DFT results

## InGaZnO4 (amorphous, low density, 5.24 g/cm³), O atom (bonded to 1 In, 2 Ga and 1 Zn; 2.53 Å from the defect) at an O vacancy (charge 0; the missing O was bonded to 1 In, 1 Ga and 2 Zn; nearest metals Ga at 1.5 Å, In at 1.9 Å, Zn at 2.4 Å, Zn at 2.5 Å and Zn at 3.6 Å)
HSE06 on r2SCAN geometries results
remark: such values missed their lab check; a learned potential made the glass
NQCC C_Q for ¹⁷O: -3.67 MHz

## amorphous InGaZnO_x (In/Ga/Zn molar ratio 1/3/6), O atom (bonded to 3 Zn; 3.23 Å from the defect) at an O vacancy (charge 0; the missing O was bonded to 2 Ga and 2 Zn; nearest metals Ga at 1.4 Å, Ga at 1.6 Å, Zn at 2.1 Å, Zn at 2.5 Å and Zn at 3.3 Å)
LAK on r2SCAN geometries results
remark: such values missed their lab check; a learned potential made the glass
NQCC C_Q for ¹⁷O: 4.09 MHz

## amorphous InGaZnO_x (In/Ga/Zn molar ratio 1/4/1), O atom (bonded to 3 Ga; to 1 In and 3 Ga without the defect; 3.33 Å from the defect) at interstitial H (charge -1; as a hydroxyl; nearest metals Ga at 2.6 Å, In at 2.7 Å, In at 2.8 Å, In at 2.9 Å and Zn at 2.9 Å)
DFT-r2SCAN results
remark: such values missed their lab check; a learned potential made the glass; metals trap two of the electrons, and in HSE06 such forms are almost never as stable as charge +1; includes a lasting rearrangement of the glass
NQCC C_Q for ¹⁷O: 5.72 MHz
EFG tensor asymmetry: 0.25

## amorphous In-Zn-O with In:Zn = 1:1, O atom (bonded to 1 In and 2 Zn; 2.87 Å from the defect) at an O vacancy (charge +2; the missing O was bonded to 3 In and 1 Zn; nearest metals In at 2.1 Å, Zn at 2.5 Å, In at 2.6 Å, In at 2.6 Å and In at 3.5 Å)
DFT-r2SCAN results
remark: such values missed their lab check; a learned potential made the glass; includes a lasting rearrangement of the glass; the sign means little, as η is near 1
NQCC C_Q for ¹⁷O: 4.23 MHz
EFG tensor asymmetry: 0.92

## amorphous InGaZnO_x (In/Ga/Zn molar ratio 4/2/3), O atom (bonded to 1 In and 3 Zn; 2.43 Å from the defect) at an O vacancy holding one H (charge +1; as H on metal; the missing O was bonded to 3 In; nearest metals In at 2.0 Å, In at 2.5 Å, Zn at 2.8 Å, In at 2.9 Å and In at 3.3 Å)
LAK on r2SCAN geometries results
remark: such values missed their lab check; a learned potential made the glass
NQCC C_Q for ¹⁷O: 3.18 MHz

## amorphous InGaZnO_x (In/Ga/Zn molar ratio 2/3/1), O atom (bonded to 2 In and 1 Ga; 3.89 Å from the defect) at interstitial H (charge -1; as H on metal; nearest metals Ga at 1.5 Å, Ga at 1.9 Å, Ga at 3.1 Å, Ga at 3.6 Å and In at 3.8 Å)
LAK on r2SCAN geometries results
remark: such values missed their lab check; a learned potential made the glass; usually not the lowest form at this charge; includes a lasting rearrangement of the glass
NQCC C_Q for ¹⁷O: 3.85 MHz

## amorphous In-Ga-Zn oxide (In:Ga:Zn = 3:1:2), O atom (bonded to 2 In and 1 Ga; 3.67 Å from the defect) at interstitial H (charge +1; as a hydroxyl; nearest metals Zn at 2.3 Å, Zn at 2.3 Å, Zn at 2.5 Å, In at 2.6 Å and In at 2.7 Å)
HSE06 on r2SCAN geometries results
remark: such values missed their lab check; a learned potential made the glass
NQCC C_Q for ¹⁷O: -3.44 MHz

## amorphous In-Zn-O with In:Zn = 1:2, O atom (of a hydroxyl; neighbours Zn at 2.07 Å (which has 4 O), In at 2.16 Å (5 O), In at 2.20 Å (6 O); H at 0.966 Å; 0.97 Å from the defect) at interstitial H (charge +1; as a hydroxyl; nearest metals Zn at 2.5 Å, Zn at 2.6 Å, In at 2.6 Å, In at 2.6 Å and Zn at 2.8 Å)
DFT-r2SCAN results
remark: such values missed their lab check; a learned potential made the glass
NQCC C_Q for ¹⁷O: -6.76 MHz
EFG tensor asymmetry: 0.27

## amorphous In-Ga-Zn oxide (In:Ga:Zn = 1:2:1), O atom (bonded to 3 Ga; 3.35 Å from the defect) at interstitial H (charge -1; as a hydroxyl; nearest metals Zn at 2.3 Å, Ga at 2.4 Å, Zn at 2.9 Å, In at 2.9 Å and Ga at 3.0 Å)
HSE06 on r2SCAN geometries results
remark: such values missed their lab check; a learned potential made the glass; metals trap two of the electrons, and in HSE06 such forms are almost never as stable as charge +1; includes a lasting rearrangement of the glass
NQCC C_Q for ¹⁷O: 5.40 MHz

## amorphous InGaZnO_x (In/Ga/Zn molar ratio 3/2/1), O atom (bonded to 2 In and 2 Zn; to 3 In and 2 Zn without the defect; 3.13 Å from the defect) at interstitial H (charge -1; as a hydroxyl; nearest metals Ga at 2.3 Å, Zn at 2.5 Å, Ga at 2.6 Å, In at 2.8 Å and In at 2.8 Å)
HSE06 on r2SCAN geometries results
remark: such values missed their lab check; a learned potential made the glass; metals trap two of the electrons, and in HSE06 such forms are almost never as stable as charge +1; includes a lasting rearrangement of the glass
NQCC C_Q for ¹⁷O: 2.20 MHz

## amorphous InGaZnO_x (In/Ga/Zn molar ratio 4/1/1), O atom (bonded to 3 In at 2.05 to 2.14 Å), undefected host, quenched structure no. 4
DFT-r2SCAN results
remark: such values missed their lab check; a learned potential made the glass
NQCC C_Q for ¹⁷O: 2.15 MHz
EFG tensor asymmetry: 0.68

## amorphous In-Ga-O with In:Ga = 3:1, O atom (bonded to 3 In and 1 Ga at 1.86 to 2.27 Å), undefected host, quenched structure no. 2
HSE06 on r2SCAN geometries results
remark: such values missed their lab check; a learned potential made the glass
NQCC C_Q for ¹⁷O: -1.91 MHz

## amorphous In-Ga-Zn oxide (In:Ga:Zn = 2:1:1), O atom (bonded to 1 In, 1 Ga and 1 Zn at 1.82 to 2.14 Å), defect-free, quenched sample 5
HSE06 on r2SCAN geometries results
remark: such values missed their lab check; a learned potential made the glass
NQCC C_Q for ¹⁷O: 4.61 MHz

## amorphous Ga2O3, O atom (bonded to 3 Ga at 1.84 to 1.89 Å), defect-free, quenched sample 3
r2SCAN with semicore states results
remark: such values missed their lab check; a learned potential made the glass
NQCC C_Q for ¹⁷O: 4.86 MHz

## amorphous InGaZnO_x (In/Ga/Zn molar ratio 1/1/2), O atom (bonded to 1 Ga and 2 Zn; 2.96 Å from the defect) at an O vacancy holding one H (charge -1; as H on metal; the missing O was bonded to 1 Ga and 2 Zn; nearest metals Ga at 1.8 Å, Zn at 2.0 Å, Zn at 2.6 Å, Zn at 3.2 Å and Zn at 3.7 Å)
LAK on r2SCAN geometries results
remark: such values missed their lab check; a learned potential made the glass; it may ionize in a larger cell; metals trap two of the electrons, and in HSE06 such forms are almost never as stable as charge +1; includes a lasting rearrangement of the glass
NQCC C_Q for ¹⁷O: 4.42 MHz

## amorphous Ga-Zn oxide (Ga:Zn = 2:1), O atom (neighbours Ga at 1.80 Å (which has 4 O), Ga at 1.85 Å (4 O), Zn at 2.00 Å (4 O); 3.36 Å from the defect) at an O vacancy (charge +2; the missing O was bonded to 2 Ga and 1 Zn; nearest metals Zn at 2.6 Å, Ga at 2.9 Å, Ga at 3.0 Å, Ga at 3.1 Å and Ga at 3.2 Å)
DFT-r2SCAN results
remark: such values missed their lab check; a learned potential made the glass
NQCC C_Q for ¹⁷O: 3.69 MHz
EFG tensor asymmetry: 0.78

## amorphous In-Zn oxide (In:Zn = 5:1), O atom (bonded to 4 In; 2.85 Å from the defect) at interstitial H (charge -1; as a hydroxyl; nearest metals In at 2.4 Å, In at 2.6 Å, In at 2.6 Å, In at 2.9 Å and In at 3.0 Å)
HSE06 on r2SCAN geometries results
remark: such values missed their lab check; a learned potential made the glass; it may ionize in a larger cell; metals trap two of the electrons, and in HSE06 such forms are almost never as stable as charge +1; includes a lasting rearrangement of the glass
NQCC C_Q for ¹⁷O: -2.66 MHz

## non-crystalline In2O3, O atom (bonded to 4 In; 3.57 Å from the defect) at interstitial H (charge -1; as H on metal; nearest metals In at 1.9 Å, In at 2.0 Å, In at 2.9 Å, In at 3.0 Å and In at 3.2 Å)
HSE06 on r2SCAN geometries results
remark: such values missed their lab check; a learned potential made the glass; usually not the lowest form at this charge
NQCC C_Q for ¹⁷O: 2.96 MHz

## amorphous Ga-Zn oxide (Ga:Zn = 1:2), O atom (bonded to 3 Ga; 4.00 Å from the defect) at interstitial H (charge +1; as a hydroxyl; nearest metals Ga at 2.4 Å, Zn at 2.4 Å, Zn at 2.4 Å, Zn at 2.7 Å and Zn at 2.9 Å)
HSE06 on r2SCAN geometries results
remark: such values missed their lab check; a learned potential made the glass; includes a lasting rearrangement of the glass
NQCC C_Q for ¹⁷O: 5.81 MHz

## amorphous InGaZnO_x (In/Ga/Zn molar ratio 10/1/1), O atom (bonded to 4 In at 2.09 to 2.26 Å), undefected host, quenched structure no. 1
HSE06 on r2SCAN geometries results
remark: such values missed their lab check; a learned potential made the glass
NQCC C_Q for ¹⁷O: -2.19 MHz

## amorphous In-Zn-O with In:Zn = 1:3, O atom (bonded to 2 In and 2 Zn; 3.05 Å from the defect) at an O vacancy holding two H (charge +2; as one H on metal and a hydroxyl; the missing O was bonded to 1 In and 3 Zn; nearest metals Zn at 2.0 Å, Zn at 2.3 Å, Zn at 2.4 Å, In at 2.4 Å and Zn at 3.2 Å)
LAK on r2SCAN geometries results
remark: such values missed their lab check; a learned potential made the glass
NQCC C_Q for ¹⁷O: 1.38 MHz

## amorphous InGaZnO_x (In/Ga/Zn molar ratio 1/1/4), O atom (bonded to 1 In, 1 Ga and 1 Zn; 2.84 Å from the defect) at interstitial H (charge -1; as H on metal; nearest metals Ga at 1.5 Å, In at 2.3 Å, Zn at 2.5 Å, Zn at 2.5 Å and Zn at 3.1 Å)
LAK on r2SCAN geometries results
remark: such values missed their lab check; a learned potential made the glass; usually not the lowest form at this charge; includes a lasting rearrangement of the glass
NQCC C_Q for ¹⁷O: 3.02 MHz

## amorphous In-Ga-Zn oxide (In:Ga:Zn = 1:3:2), O atom (bonded to 2 Ga and 1 Zn at 1.81 to 2.05 Å), defect-free, quenched sample 2
DFT-r2SCAN results
remark: such values missed their lab check; a learned potential made the glass; the sign means little, as η is near 1
NQCC C_Q for ¹⁷O: 4.28 MHz
EFG tensor asymmetry: 0.94

## amorphous InGaZnO_x (In/Ga/Zn molar ratio 2/2/1), O atom (bonded to 2 In and 1 Ga; 3.60 Å from the defect) at interstitial H (charge -1; as a hydroxyl; nearest metals Ga at 2.3 Å, In at 2.6 Å, In at 2.7 Å, Ga at 2.7 Å and In at 2.9 Å)
LAK on r2SCAN geometries results
remark: such values missed their lab check; a learned potential made the glass; the structure isn't a minimum in HSE06; metals trap two of the electrons, and in HSE06 such forms are almost never as stable as charge +1; the sign means little, as η is near 1
NQCC C_Q for ¹⁷O: 2.67 MHz